DFT results

We ran r2SCAN ΔSCF on an In atom (neighbours O at 2.02, 2.12, 2.15, 2.17 and 2.20 Å; nearest metal In at 3.17 Å; 2.36 Å from the defect) at an O vacancy (charge +2; the missing O was bonded to 4 In; nearest metals In at 2.2 Å, In at 2.2 Å, In at 2.4 Å, In at 2.4 Å and In at 3.0 Å) in amorphous oxide of In and Zn in the atomic ratio 5:1 (remark: not checked against measurements; a learned potential made the glass; without the cell's charged background, about 0.2 eV higher per unit of positive charge) and found that its core-level In 3d binding-energy shift (relative to its element's mean in the defect-free film) is -0.09 eV. We ran HSE06 ΔSCF on r2SCAN geometries on an In atom (neighbours O at 2.05, 2.08, 2.13, 2.22, 2.33 and 2.40 Å; nearest metal Ga at 3.06 Å) in amorphous In-Ga-Zn-O (In:Ga:Zn = 1:4:1) (defect-free quenched configuration #5) (remark: not checked against measurements; a learned potential made the glass) and found that its core-level In 3d binding-energy shift (relative to its element's mean in the defect-free film) is 0.15 eV. We ran LAK ΔSCF on r2SCAN geometries on an In atom (with a share of the trapped electrons; neighbours O at 2.18, 2.25, 2.25, 2.37 and 2.42 Å; nearest metal Ga at 2.65 Å; 5.7 Å from the defect) at interstitial H (charge -1; as a hydroxyl; nearest metals Ga at 2.3 Å, Ga at 2.4 Å, In at 2.7 Å, In at 2.8 Å and In at 3.0 Å) in amorphous In-Ga-Zn oxide (In:Ga:Zn = 2:3:1) (remark: not checked against measurements; a learned potential made the glass; metals trap two of the electrons, and in HSE06 such forms are almost never as stable as charge +1; includes a lasting rearrangement of the glass; without the cell's charged background, about 0.2 eV higher per unit of positive charge) and found that its core-level In 3d binding-energy shift (relative to its element's mean in the defect-free film) is -0.02 eV. We ran r2SCAN ΔSCF on HSE06 geometries on an In atom (bonded to 4 O at 2.12 to 2.16 Å and 1 S at 2.48 Å; bonded to the added S; 0.8 Å into the amorphous InGaZnO4 from the interface) at an O vacancy with added S (charge 0; 1.5 Å into the amorphous InGaZnO4 from the interface) in a stack of a-SiO₂ on a-InGaZnO₄ (remark: atoms' shifts narrowly missed their lab check; one small model of the interface) and found that its core-level In 3d binding-energy shift (relative to the same atom without the defect) is 0.08 eV. When an In atom (neighbours O at 2.06, 2.13, 2.19, 2.22 and 2.22 Å; nearest metal Ga at 3.04 Å; 1.96 Å from the defect) at an O vacancy (charge +2; the missing O was bonded to 2 In, 1 Ga and 1 Zn; nearest metals In at 2.0 Å, Ga at 2.1 Å, In at 2.6 Å, Zn at 2.8 Å and Zn at 3.2 Å) in amorphous In-Ga-Zn oxide (In:Ga:Zn = 3:1:2) is calculated with HSE06 ΔSCF on r2SCAN geometries (remark: not checked against measurements; a learned potential made the glass; includes a lasting rearrangement of the glass; without the cell's charged background, about 0.2 eV higher per unit of positive charge), the core-level In 3d binding-energy shift (relative to its element's mean in the defect-free film) is 0.38 eV. When an In atom (with a share of the trapped electrons; neighbours O at 2.10, 2.13, 2.22 and 2.27 Å; nearest metal Zn at 2.84 Å; 2.43 Å from the defect) at an O vacancy holding one H (charge -1; as H on metal; the missing O was bonded to 1 In and 2 Zn; nearest metals Zn at 1.9 Å, Zn at 2.0 Å, In at 2.4 Å, In at 2.7 Å and Zn at 2.8 Å) in amorphous In-Ga-Zn-O (In:Ga:Zn = 5:1:6) is calculated with LAK ΔSCF on r2SCAN geometries (remark: not checked against measurements; a learned potential made the glass; metals trap two of the electrons, and in HSE06 such forms are almost never as stable as charge +1; without the cell's charged background, about 0.2 eV higher per unit of positive charge), the core-level In 3d binding-energy shift (relative to its element's mean in the defect-free film) is -0.11 eV. When an In atom (bonded to 5 O at 2.03 to 2.28 Å; 4.2 Å from the defect's centre; 3.1 Å into the amorphous In2O3 from the interface) at an O vacancy with added N (charge +5; 0.4 Å into the amorphous In2O3 from the interface) in a stack of amorphous HfO2 on amorphous In2O3 is calculated with HSE06 ΔSCF (remark: atoms' shifts narrowly missed their lab check; one small model of the interface; includes a wider rearrangement of the stack; an unsure alignment; atoms move off their sites; the passivant doesn't stay bonded at the defect; a lower structure may be missing), the core-level In 3d binding-energy shift (relative to the mean line inside the amorphous In2O3 without the defect) is 0.33 eV. We ran r2SCAN ΔSCF on an In atom (with a share of the trapped electrons; neighbours O at 2.06, 2.28, 2.43 and 2.48 Å; nearest metal Ga at 2.70 Å; 1.53 Å from the defect) at an O vacancy (charge 0; the missing O was bonded to 1 In and 2 Ga; nearest metals Ga at 1.5 Å, In at 1.5 Å, Ga at 2.5 Å, Ga at 3.3 Å and In at 3.4 Å) in amorphous oxide of In and Ga in the atomic ratio 1:2 (remark: not checked against measurements; a learned potential made the glass) and found that its core-level In 3d binding-energy shift (relative to its element's mean in the defect-free film) is -0.14 eV.